First-principles data

amorphous In-Ga-Zn oxide (In:Ga:Zn = 1:4:1), O atom (neighbours Ga at 1.99 Å (which has 5 O), Ga at 2.00 Å (5 O), In at 2.11 Å (5 O)), defect-free, quenched sample 8, 1 eV broadening, energy scale calibrated to ZnO's measured peak
functional: r2SCAN with a full core hole
remark: such values missed their lab check; a learned potential made the glass
O K-edge absorption onset at a cross section of 0.25 Mb: 531.75 eV
O K-edge XAS centroid (528–548 eV): 538.62 eV
energy position of peak 1 of 4 in the O K-edge X-ray absorption near-edge structure: 533.1 eV
O K-edge absorption peak energy (2nd of 4 peaks): 534.4 eV
O K-edge absorption peak energy (3rd of 4 peaks): 538.4 eV
location of the 4th of 4 maxima in the O K-edge absorption cross-section: 541.9 eV

amorphous In-Ga-Zn oxide (In:Ga:Zn = 3:2:1), O atom (neighbours In at 2.07 Å (which has 5 O), In at 2.16 Å (5 O), In at 2.17 Å (5 O), In at 2.30 Å (5 O)), defect-free, quenched sample 6, 1 eV broadening, energy scale calibrated to ZnO's measured peak
functional: LAK with a full core hole on r2SCAN geometries
remark: such values missed their lab check; a learned potential made the glass
O K-edge absorption onset at a cross section of 0.25 Mb: 531.68 eV
O K-edge XAS centroid (528–548 eV): 538.36 eV
energy position of peak 1 of 2 in the O K-edge X-ray absorption near-edge structure: 532.9 eV
O K-edge absorption peak energy (2nd of 2 peaks): 538.3 eV

a-In-Ga-O (cation ratio In:Ga = 2:1), O atom (neighbours Ga at 1.83 Å (which has 5 O), In at 2.03 Å (5 O), In at 2.14 Å (5 O)), defect-free, melt-quenched sample 4, broadened by 1 eV, energy scale aligned to the experimental peak of ZnO
functional: LAK with a full core hole on r2SCAN geometries
remark: such values missed their lab check; a learned potential made the glass
O K-edge absorption onset at a cross section of 0.25 Mb: 532.00 eV
O K-edge XAS centroid (528–548 eV): 538.56 eV
energy position of peak 1 of 4 in the O K-edge X-ray absorption near-edge structure: 534.4 eV
O K-edge absorption peak energy (2nd of 4 peaks): 537.1 eV
O K-edge absorption peak energy (3rd of 4 peaks): 540.5 eV
location of the 4th of 4 maxima in the O K-edge absorption cross-section: 547.0 eV

a-In-Zn-O (cation ratio In:Zn = 1:5), O atom (neighbours Zn at 1.91 Å (which has 4 O), In at 2.08 Å (6 O), In at 2.13 Å (6 O)), defect-free, melt-quenched sample 5, broadened by 1 eV, energy scale aligned to the experimental peak of ZnO
functional: r2SCAN with a full core hole
remark: such values missed their lab check; a learned potential made the glass
O K-edge absorption onset at a cross section of 0.25 Mb: 531.49 eV
O K-edge XAS centroid (528–548 eV): 538.29 eV
energy position of peak 1 of 3 in the O K-edge X-ray absorption near-edge structure: 533.1 eV
O K-edge absorption peak energy (2nd of 3 peaks): 537.7 eV
O K-edge absorption peak energy (3rd of 3 peaks): 543.8 eV